Simulation summary

Task: estimate the r2SCAN+rVV10 result for the P_N defect (next to 3 Mg and 3 Mo) in MgZnMo2N4 [#164] (1-in-16 replacement).
Answer: substitution energy 3.5 eV

Q: What does PET-OMat-S (machine-learned potential) give for the Mn_Ni defect (next to 3 Co, 2 Fe and 7 Ni) in FeCo7Ni4 [#8] (1-in-12 replacement)?
A: The substitution energy is 0.1 eV.

Q: What does MACE-MPA-0 (machine-learned potential) give for Bi substituting for Cr (site 2 of 2) in RbCrCl3 [C2/c] (1 in 8) (remark: not the ground state)?
A: The substitution energy is 1.0 eV.

Q: What does HSE give for the Sn_Cu defect in anti-ReO3 cuprous nitride (1-in-24 replacement) (remark: doubtful: it includes the strain energy of another functional's geometry)?
A: The substitution energy is 2.2 eV.